{"formula": "R-3c Al2O3(0001) with a P4/nmm PrOI(001) overlayer", "xc": "r²SCAN+rVV10 with HSE06 band edges", "remark": "4f levels left out", "hole barrier from PrOI into Al2O3 [eV]": 0.0687, "electron barrier from Al2O3 into PrOI [eV]": -3.81}
{"formula": "P-43n Ag3PO4(110) grown on F-43m InP(110)", "xc": "r²SCAN+rVV10", "W_sep [J/m2]": 1.18, "shortest interatomic distance across the interface [angstrom]": 2.13, "interface dipole [eV]": 0.336}
{"formula": "P4/mmm NbIr(110) grown on Pm-3m BaZrO3(110)", "xc": "r²SCAN+rVV10", "shortest interatomic distance across the interface [angstrom]": 2.11, "interface dipole [eV]": 1.79}
{"formula": "F-43m LiZnP(110) grown on P63/mmc WSe2(0001)", "xc": "r²SCAN+rVV10", "W_sep [J/m2]": 0.323, "shortest interatomic distance across the interface [angstrom]": 2.84, "interface dipole [eV]": -0.00635}
{"formula": "Pnma SnSe(100) grown on R-3m CaGa2As2(11-20), fit 3", "xc": "r²SCAN+rVV10", "W_sep [J/m2]": 0.630, "shortest interatomic distance across the interface [angstrom]": 2.43, "interface dipole [eV]": -0.174}
{"formula": "Pm-3n Nb3Ge(111) grown on P63/mmc Ru(0001)", "xc": "r²SCAN+rVV10", "W_sep [J/m2]": 4.36, "shortest interatomic distance across the interface [angstrom]": 2.47, "interfacial contact potential [eV]": -1.48}
{"formula": "Fm-3m Rb2PtCl6(110) grown on Pm-3m BaZrO3(110)", "xc": "r²SCAN+rVV10", "W_sep [J/m2]": 0.307, "shortest interatomic distance across the interface [angstrom]": 2.83, "interface dipole [eV]": 0.0416}
{"formula": "P6/mmm YCu5(0001) grown on P-3m1 BaMg2Bi2(0001)", "xc": "r²SCAN+rVV10", "remark": "this method failed a lab check: work of separation", "W_sep [J/m2]": 2.02}
{"formula": "Pnma SrV2O6(100) grown on Fm-3m PbSe(111)", "xc": "r²SCAN+rVV10", "W_sep [J/m2]": 0.248, "shortest interatomic distance across the interface [angstrom]": 2.69, "interface dipole [eV]": 2.17}
{"formula": "R-3m Ba3Nb2O8(0001) with a P63/mmc MoSe2(0001) overlayer", "xc": "r²SCAN+rVV10 with HSE06 band edges", "hole barrier from MoSe2 into Ba3Nb2O8 [eV]": 0.349, "electron barrier from Ba3Nb2O8 into MoSe2 [eV]": -4.44}
{"formula": "monolayer SnS2 on Y(10-10)", "xc": "r²SCAN+rVV10 with HSE06 band edges", "remark": "the sheet didn't stay whole; this method failed a lab check: a barrier's change between two contacts, against spectra", "n-type Schottky barrier [eV]": 0.118, "p-type Schottky barrier [eV]": 2.35}
{"formula": "P42/nmc ZrO2(001) grown on Pnma LaBO3(101)", "xc": "r²SCAN+rVV10", "W_sep [J/m2]": 1.46, "shortest interatomic distance across the interface [angstrom]": 1.55, "interface dipole [eV]": 1.33}
{"formula": "Cu(001)/BaSO4(001) (baryte type) stack", "xc": "r²SCAN+rVV10", "remark": "this method failed a lab check: a work of adhesion's change between two substrates", "W_sep [J/m2]": 0.490, "work of adhesion (limited to the metal's work of cohesion) [J/m2]": 0.486, "contact angle [°]": 139}
{"formula": "Fd-3m Ge(100) with a P-4m2 CdZnTe2(001) [zincblende (100)] overlayer", "xc": "r²SCAN+rVV10 with HSE06 band edges", "hole barrier from CdZnTe2 into Ge [eV]": -0.983, "electron barrier from Ge into CdZnTe2 [eV]": -0.124}
{"formula": "BaNi2Si2", "sg": "Cmcm", "xc": "r²SCAN", "enthalpy of formation [eV atom⁻¹]": -0.59}
{"formula": "β-Ga1.5In0.5O3/β-Al0.25In0.25Ga1.5O3 interface on β-Al0.25In0.25Ga1.5O3(001)", "xc": "a dielectric-dependent hybrid with spin–orbit coupling", "remark": "this method failed a lab check: barrier for holes", "hole barrier from β-Ga1.5In0.5O3 into β-Al0.25In0.25Ga1.5O3 [eV]": 0.0574}
{"formula": "Pbcn W2C(010) grown on F-43m BN(110)", "xc": "r²SCAN+rVV10", "remark": "this method failed a lab check: work of separation", "W_sep [J/m2]": 2.60}
{"formula": "Pm-3n W(100) grown on P42/mnm MgF2(110)", "xc": "r²SCAN+rVV10", "shortest interatomic distance across the interface [angstrom]": 2.21, "interface dipole [eV]": 0.214}
{"formula": "Fm-3m Ag(100) grown on Cmcm AgCuS(110), fit 3", "xc": "r²SCAN+rVV10", "shortest interatomic distance across the interface [angstrom]": 2.67, "interface dipole [eV]": -0.254}
{"formula": "Amm2 La4O4Se3(110) grown on P63/mmc MoTe2(0001)", "xc": "r²SCAN+rVV10", "W_sep [J/m2]": 0.391, "shortest interatomic distance across the interface [angstrom]": 3.10, "interface dipole [eV]": 0.232}
{"formula": "P63/mmc Mg(0001) on Fm-3m BaF2(111)", "xc": "r²SCAN+rVV10 with HSE06 band edges", "remark": "this method failed a lab check: a barrier's change between two metals on one substrate", "n-type Schottky barrier [eV]": 1.85, "p-type Schottky barrier [eV]": 6.99}
{"formula": "P63/mmc Al5C3N(0001) with a Cmc21 SrBi2Ta2O9(110) overlayer", "xc": "r²SCAN+rVV10 with HSE06 band edges", "hole barrier from SrBi2Ta2O9 into Al5C3N [eV]": -2.42, "electron barrier from Al5C3N into SrBi2Ta2O9 [eV]": -0.985}
{"formula": "Fd-3m YPt2(110)/F-43m BN(110)", "xc": "r²SCAN+rVV10 with HSE06 band edges", "remark": "this method failed a lab check: a barrier's change between two metals on one substrate", "n-type Schottky barrier [eV]": 2.67, "p-type Schottky barrier [eV]": 3.12}
{"formula": "Fm-3m CaSe(100) with a Pbcn CaB2O4(001) overlayer, fit 2", "xc": "r²SCAN+rVV10 with HSE06 band edges", "hole barrier from CaB2O4 into CaSe [eV]": -2.49, "electron barrier from CaSe into CaB2O4 [eV]": 1.89}
{"formula": "Fm-3m K2Se(111) grown on R-3c TeO3(01-12)", "xc": "r²SCAN+rVV10", "W_sep [J/m2]": 0.966, "shortest interatomic distance across the interface [angstrom]": 2.60, "interface dipole [eV]": -5.26}
{"formula": "R-3c RhF3(01-12) grown on I-42d CuBS2(101)", "xc": "r²SCAN+rVV10", "W_sep [J/m2]": 1.36, "shortest interatomic distance across the interface [angstrom]": 1.92, "interface dipole [eV]": 2.78}
{"formula": "Im-3m Na(110)/P21/c Pb2O3(10-1)", "xc": "r²SCAN+rVV10 with HSE06 band edges", "remark": "this method failed a lab check: a barrier's change between two metals on one substrate", "n-type Schottky barrier [eV]": 0.166, "p-type Schottky barrier [eV]": 1.82}
{"formula": "R-3m CaCN2(01-12) on P3121 Te(10-10)", "xc": "r²SCAN+rVV10", "W_sep [J/m2]": 0.287, "shortest interatomic distance across the interface [angstrom]": 3.13, "interface dipole [eV]": -0.304}
{"formula": "Pm-3m LuMg(100) grown on I-42m Cu2ZnGeSe4(001)", "xc": "r²SCAN+rVV10", "remark": "this method failed a lab check: work of separation", "W_sep [J/m2]": 3.25}
{"formula": "LiSiSe2", "sg": "P-1", "xc": "r²SCAN", "magnetic moment [Bohr magnetons per atom]": 0.00}
{"formula": "cubic gallium(III) nitride", "xc": "r²SCAN+rVV10", "ρ_calc [g/cc]": 6.15, "formation energy with respect to competing phases [meV per atom]": 7, "cohesion energy [eV atom⁻¹]": 4.62, "experiment": "density 6.095 g/cm³ (zincblende); GaN (wurtzite, P63mc): cohesive energy 4.64 eV per atom"}
{"formula": "1L-GaS/Ag(111)", "xc": "r²SCAN+rVV10 with HSE06 band edges", "remark": "this method failed a lab check: a barrier's change between two contacts, against spectra", "n-type Schottky barrier [eV]": 0.486, "p-type Schottky barrier [eV]": 2.79}